amorphous InGaZnO_x (In/Ga/Zn molar ratio 3/1/2), Zn atom (bonded to 4 O at 1.94 to 2.04 Å), defect-free quenched configuration #4
functional: DFT (r2SCAN)
remark: such values missed their lab check; a learned potential made the glass
quadrupole coupling C_Q of ⁶⁷Zn: 14.9 MHz
field-gradient asymmetry η: 0.79

gaseous ZrOCl⁻, singlet, anion of: chlorooxozirconium
functional: ωB97X-D3(BJ)
Hirshfeld charge on the Zr atom: -0.09 e
Hirshfeld charge on the O atom: -0.55 e
Hirshfeld charge on the Cl atom: -0.37 e

OH/Si(111) at 1 ML coverage (one OH atop each surface Si), band of the Si-O stretch of OH bonded to Si (mixed with the motion of the slab's own bonds; one mode per cell), simulation cell of 1.2 nm²
functional: DFT-PBEsol
remark: an idealized termination
harmonic wavenumber: 837 cm-1

Hf(NMe2)4 adsorbed on Ge(100)-(2×1), with one H on each dimer atom, molecularly adsorbed at 0.78 per nm²
functional: r2SCAN+rVV10
shortest nonbonded distance from adsorbate Hf to surface H: 3.08 Å

uncovered (111) face of copper, C atom (bonded to O and Ru) of intact adsorbed tricarbonyl(1,3-cyclohexadiene)ruthenium, 1.14 nm⁻² coverage
functional: r2SCAN ΔSCF on r2SCAN+rVV10 geometries
remark: not checked against measurements; at best metastable, as a reacted form is lower
core-level C 1s binding-energy shift (relative to C bonded to O and Ru in gaseous Ru(chd)(CO)3, after adding the adsorbate-free surface's work function): -1.48 eV
initial-state part of the C 1s shift (relative to C bonded to O and Ru in gaseous Ru(chd)(CO)3, after adding the adsorbate-free surface's work function): 0.99 eV
final-state (screening) part of the C 1s shift (relative to C bonded to O and Ru in gaseous Ru(chd)(CO)3, after adding the adsorbate-free surface's work function): -2.47 eV

H_i near the a-Al2O3/a-InGaZn4O7 interface, within amorphous Al2O3, 3.9 Å off interface 1, attached to 1 O in charge state q = +1, to 2 Al in charge state q = -1
functional: TASK
remark: one site in one model; a metastable level in HSE06; the same calculation in HSE06 missed its lab check
transition level above valence band of amorphous InGaZn4O7 (0/-1): 0.73 eV

adsorption system of NH3 on hydroxylated Y2O3(111) (bixbyite), 3.1 bridging OH nm^-2, molecularly adsorbed at 0.52 per nm²
functional: r2SCAN+rVV10
remark: a bond of the surface opens
shortest bond from adsorbate N to surface Y: 2.53 Å
shortest hydrogen bond (N-H···O, from the adsorbate's H to the acceptor): 1.88 Å
largest change in N-H bond length on adsorption: 0.021 Å

Sc at the Σ5 symmetric tilt grain boundary on the (210) plane with [001] tilt axis in fcc Rh, area per solute atom of 0.81 nm²
functional: RPBE
remark: the same calculation in r2SCAN missed its lab check
segregation energy from a substitutional site in bulk Rh (negative if bound) (most stable site): -0.56 eV